Calculated properties

Task: estimate the DFT-r2SCAN result for a Ga atom (bonded to 5 O and 1 H; to 4 O without the defect; 1.97 Å from the defect) at an O vacancy with one H 2.1 Å away (charge -1; as H on metal; the missing O was bonded to 3 Ga; the metals nearest to the vacant site are Ga at 1.7 Å, In at 1.7 Å, Ga at 2.7 Å, Ga at 3.3 Å and Ga at 3.4 Å) in non-crystalline In-Ga oxide of metal composition In:Ga = 1:1 (remark: such values missed their lab check; a learned potential made the glass; metals trap two of the electrons, and in HSE06 such forms are almost never as stable as charge +1; includes a lasting rearrangement of the glass).
Answer: quadrupole coupling C_Q of ⁷¹Ga 7.3 MHz and field-gradient asymmetry η 0.82

Q: What does rev-vdW-DF2 give for the reaction SiHCl3* → SiHCl2* + Cl* on Si-terminated C54-TiSi2(111) precovered with 8.8 Si per nm² (1.36 nm² cell) (remark: this method missed its lab check on clean surfaces' barriers; it binds differently on the clean surface)?
A: The energy of the transition state less that on the clean surface, both relative to the gas is 0.21 eV.

Task: estimate the DFT-r2SCAN result for interstitial O in amorphous Ga-Zn oxide (Ga:Zn = 1:5) (remark: a learned potential made the glass; not checked against measurements; it may sooner change its charge at most sites; a lower hop is often missed).
Answer: standard deviation over sites of the lowest single-hop barrier (charge 0, the O-O bond passes to another pair of O) 0.29 eV

Q: What does LAK ΔSCF on r2SCAN geometries give for the nearest metal to an H on metal at an O vacancy holding two H (charge 0) in amorphous In-Ga-Zn oxide (In:Ga:Zn = 2:3:1) (remark: not checked against measurements; a learned potential made the glass; some sites include a lasting rearrangement of the glass)?
A: The core-level In 3d binding-energy shift (relative to its element's mean in the defect-free film, highest of 5 sites where that is In) is 0.18 eV and the scatter (1σ) of the core-level In 3d binding-energy shift (over 5 sites where that is In) is 0.18 eV.

Q: What does LAK on r2SCAN geometries give for an O atom (bonded to 2 In and 2 Zn at 2.06 to 2.13 Å) in non-crystalline In-Zn oxide of metal composition In:Zn = 1:2 (pristine structure from quench run 6) (remark: such values missed their lab check; a learned potential made the glass)?
A: The quadrupole coupling C_Q of ¹⁷O is 1.58 MHz.

Task: estimate the HISS result for O_i point defect near the interface of a-HfO2 on a-In2O3 (1.7 Å into the amorphous HfO2 from interface 2, bonded to 2 In + 1 O at charge +2, bonded to 2 Hf + 1 In at charge -2) (remark: one site in one model; a metastable level in HSE06; the defect moves or rebonds away from this site; not converged with the cell's size; the same calculation in HSE06 missed its lab check).
Answer: transition level above valence band of amorphous In2O3 (0/-1) 2.42 eV

Task: estimate the harmonic transition-state theory on optB88-vdW//rev-vdW-DF2 result for the reaction Sc(Me-amd)Cp2* → Sc(cyclo[CCHCHCHCH])(Me-amd)(Cp)* + H* on Sc/Si-terminated ScSi(010) (axes c < a < b) (Me-amd: N,N'-dimethylacetamidinate) (remark: the same calculation in rev-vdW-DF2 missed its lab check on barriers).
Answer: log10 of the reaction probability per collision from the gas (300 °C) 0.0

Q: What does DFT-r2SCAN give for an ordered alloy with palladium at a site fraction x = 1/16 on the copper sublattice of Cu (copper) (space group Fm-3m) (neutral Cu15Pd cell with Im-3m symmetry, [110] tension, lateral contraction and shears free to relax)?
A: The distance between the Cu-Cu neighbours that the load stretches most (at 8.8% tensile strain) is 2.786 Å and the distance between the Cu-Cu neighbours that the load stretches most (at 10% tensile strain) is 2.827 Å.